{"compound": "In2CuPSe2 (100) surface", "space_group": "I-4m2", "system": "4.1 Å film", "method": "hybrid DFT (HSE06)", "IP [eV]": 5.4}
{"compound": "Cu7P (copper phosphide)", "space_group": "Fm-3m", "system": "neutral P vacancy, 32-atom cell, Cu-rich", "method": "DFT-PBEsol", "E_form [eV]": 1.1}
{"compound": "In2PSb", "space_group": "P-3m1", "system": "(10-10) surface, 6.9 Å film", "method": "TM", "remark": "doubtful", "electronic DOS in a window of about ±0.2 eV centered on the Fermi energy [states/eV per atom]": 0.323}
{"compound": "intermetallic Mg2LaZn2", "system": "slab model of the (100) surface, about 9 Å thick (on the ordered crystal's own axes), with Ce for the outermost La", "method": "DFT-PBEsol", "vacuum work function [eV]": 3.5}
{"compound": "Ti3Co2RuSi3", "space_group": "Amm2", "method": "DFT-PBEsol", "volume per atom [A^3/atom]": 13}
{"compound": "Sr2HgPBi", "space_group": "P-1", "system": "As substituting for Bi, 1 in 6", "method": "rev-vdW-DF2", "remark": "doubtful: it includes the strain energy of another functional's geometry", "substitutional energy [eV]": -0.2}
{"compound": "Tl2MgSiTe4 (100) surface", "space_group": "I-42m", "system": "4.2 Å film", "method": "HISS", "IP [eV]": 5.9}
{"compound": "ordered Ge0.75Si0.25 (010) surface", "space_group": "Pmc2_1", "system": "20.6 Å film, hydrogen-capped", "method": "rMS-RPBEl", "calculated min. direct gap [eV]": 0.749}
{"compound": "Ti6C5F", "space_group": "C2/m", "system": "neutral C vacancy (site 2 of 3), 36-atom cell", "method": "DFT (r2SCAN)", "electronic DOS in a window of about ±0.4 eV centered on the Fermi energy [states/eV per atom]": 0.340}
{"compound": "Hg2ZnTe3", "space_group": "Cc", "method": "hybrid DFT (HSE06)", "shortest nearest-neighbor distance [Å]": 2.667}
{"compound": "ordered In0.25Ga0.75P0.5As0.5", "space_group": "Cm", "method": "MACE-MPA-0+D3(BJ) (machine-learned potential)", "volume per atom [A^3/atom]": 23}
{"compound": "Hf3CN2", "space_group": "P4/mmm", "system": "neutral N vacancy (site 3 of 3), 48-atom cell", "method": "DFT (r2SCAN)", "mean outward relaxation of the nearest neighbours around the defect [Å]": 0.059, "maximum host-atom displacement [Å]": 0.061}
{"compound": "TaRu3Ge2 (tantalum ruthenium germanide)", "system": "slab model of the (101) surface, about 11 Å thick (on the ordered crystal's own axes), with Ni for the outermost Ru", "method": "hybrid DFT (HSE06)", "vacuum work function [eV]": 4.9}
{"compound": "B20 RuGe", "space_group": "P2_13", "system": "Pd substituting for Ru, 1 in 16", "method": "DFT-PBEsol", "calculated E_gap (HOMO-LUMO) [eV]": 0.000}
{"compound": "8H-SiC", "system": "Pd substituting for Si (site 1 of 4), 12.5% Pd", "method": "TPSS", "remark": "doubtful", "net magnetic moment of the simulation cell (spin only) [Bohr magnetons]": 0.411, "maximum site-projected spin moment [Bohr magnetons]": 0.120}
{"compound": "Li2O (lithium oxide)", "system": "slab model of the (311) surface, about 14 Å thick, with Ag for the outermost Li", "method": "TM", "IP [eV]": 4.7}
{"compound": "FrRbMnF6", "space_group": "F-43m", "system": "(110) surface, 6.3 Å film", "method": "DFT-PBEsol", "EA [eV]": 4.0}
{"compound": "kesterite SnZnCuAgSe4", "system": "Ge substituting for Sn, 1 in 4", "method": "DFT (r2SCAN)", "substitutional energy [eV]": 0.4}
{"compound": "KCu2TaSe4 (potassium copper tantalum selenide)", "space_group": "Pm", "system": "neutral K vacancy, 32-atom cell, from the pure elements", "method": "DFT (r2SCAN)", "E_form [eV]": 3.2}
{"compound": "Mn3N (manganese nitride)", "space_group": "P-6m2", "method": "PET-OMat-S (machine-learned potential)", "volume per atom [A^3/atom]": 9}
{"compound": "Mn2V3O8 (manganese vanadium oxide)", "space_group": "C2/m", "system": "Fe substituting for Mn, 1 in 4", "method": "DFT (r2SCAN)", "cell parameter a [Å]": 10.50, "unit cell dimension b [Å]": 5.782, "unit-cell edge length c [Å]": 4.835, "mean distance between the dopant and its 6 nearest neighbours [Å]": 2.120, "volumetric strain based on volume per atom [%]": -0.759}
{"compound": "intermetallic MgLa2Sn8", "space_group": "Cmmm", "system": "Ge substituting for Sn (site 2 of 3), 1 in 24", "method": "AM05", "electronic DOS in a window of about ±0.4 eV centered on the Fermi energy [states/eV per atom]": 0.527}
{"compound": "CaPtZnAl2", "space_group": "I4mm", "system": "Mg substituting for Zn, 1 in 9", "method": "optPBE-vdW", "electronic DOS in a window of about ±0.4 eV centered on the Fermi energy [states/eV per atom]": 0.489}
{"compound": "GeSi5 (10-11) surface", "space_group": "R32", "system": "11.1 Å film, hydrogen-capped", "method": "hybrid DFT (HSE06)", "calculated band-gap energy [eV]": 1.8}
{"compound": "ordered Hf0.25Zr0.5Ti0.25N (010) surface", "space_group": "C2/m", "system": "6.3 Å film", "method": "AM05", "remark": "doubtful: it includes the strain energy of another functional's geometry", "surface energy γ [J/m^2]": 3.0}
{"compound": "intermetallic BaAgZn2", "space_group": "R3m", "system": "neutral Zn antisite on the Ag site, 32-atom cell", "method": "DFT (r2SCAN)", "mean outward relaxation of the nearest neighbours around the defect [Å]": -0.046, "maximum host-atom displacement [Å]": 0.108}
{"compound": "intermetallic Sc5Ir4In (101) surface", "space_group": "P4/mmm", "system": "9.2 Å film", "method": "HSE12", "remark": "doubtful: it includes the strain energy of another functional's geometry", "surface energy γ [J/m^2]": 2.1}
{"compound": "SrGeF6", "space_group": "R-3", "system": "neutral interstitial Cu atom, 32-atom cell", "method": "DFT-PBEsol", "maximum host-atom displacement [Å]": 1.278}
{"compound": "ordered Mg0.75Zn0.25O", "space_group": "C2/m", "system": "neutral Zn vacancy, 32-atom cell", "method": "rev-vdW-DF2", "net magnetic moment of the simulation cell (spin only) [Bohr magnetons]": 2, "maximum site-projected spin moment [Bohr magnetons]": 0.216}
{"compound": "Zr2GaB (zirconium gallium boride)", "space_group": "R-3m", "method": "HISS", "electronic DOS in a window of about ±0.4 eV centered on the Fermi energy [states/eV per atom]": 0.382}
{"compound": "KAsF6", "space_group": "C2/m", "method": "hybrid DFT (HSE06)", "shortest nearest-neighbor distance [Å]": 1.730}
{"compound": "Bi3NaO4Br2", "space_group": "Amm2", "method": "hybrid DFT (HSE06)", "volume per atom [A^3/atom]": 20}